First-principles data

| Formula | Theory | Remark | Result |
|---|---|---|---|
| Fm-3m Au(100) on Pnnm In4Se3(010) | r²SCAN+rVV10 | this method failed a lab check: work of separation | ideal work of separation 0.707 J m-2 |
| P63/mmc PtSb(10-11) on Pmn21 Ag3AsS4(110) | r²SCAN+rVV10 | this method failed a lab check: work of separation | ideal work of separation 0.998 J m-2 |
| I4/mcm BaTe₂ (101) on a P4̄2₁m BaSe₃ (001) substrate | r²SCAN+rVV10 | - | ideal work of separation 0.583 J m-2; minimum atom–atom distance between film and substrate 2.57 Å; interface dipole (ID) -1.00 eV |
| Pm3̄m SmRh (111) on a Fm3̄m Cu (111) substrate | r²SCAN+rVV10 | - | ideal work of separation 3.11 J m-2; minimum atom–atom distance between film and substrate 2.52 Å; contact potential -1.06 eV |
| Ga(010) on TaN(11−20) (ε-TaN structure) | r²SCAN+rVV10 | - | ideal work of separation 1.28 J m-2; W_adh (upper limit 2 × metal surface energy) 1.28 J m-2; equilibrium contact angle 91.8 degrees; equilibrium interfacial distance d0 1.90 Å |
| Im3̄m W (110) on an I4̄2d CuAlS₂ (101) substrate | r²SCAN+rVV10 | this method failed a lab check: work of separation | ideal work of separation 2.22 J m-2 |
| Fd3̄m YNi₂ (111) on a C2/m Ga₄GeO₈ (201̄) substrate | r²SCAN+rVV10 | this method failed a lab check: work of separation | ideal work of separation 2.35 J m-2 |
| I4/mmm In (101) on a P4/mmm NbIr (101) substrate | r²SCAN+rVV10 | - | ideal work of separation 2.43 J m-2; minimum atom–atom distance between film and substrate 2.71 Å; contact potential -0.395 eV |